DFT results

Within PBEsol, monoclinic TaW₂Mo (C2/c) is found to have a min. internuclear distance of 2.744 Å. Within PBEsol, CoV2Se4 (C2/m) is found to have a min. internuclear distance of 2.370 Å. thortveitite-type Cd₂V₂O₇ was studied in PBEsol, where its min. internuclear distance equals 1.704 Å. monoclinic B₄N₃P (Cm) was studied in r2SCAN, where its min. internuclear distance equals 1.560 Å. Within PBEsol, monoclinic CdIn₂ (C2/m) is found to have a min. internuclear distance of 3.137 Å. Within LDA, MnMoO4 (P2/c) (remark: not the ground state) is found to have a min. internuclear distance of 1.844 Å. monoclinic Fe₄Co (C2/m) was studied in PBEsol (remark: doubtful), where its min. internuclear distance equals 2.388 Å. monoclinic LuZr (Cm) was studied in PBEsol, where its min. internuclear distance equals 3.129 Å.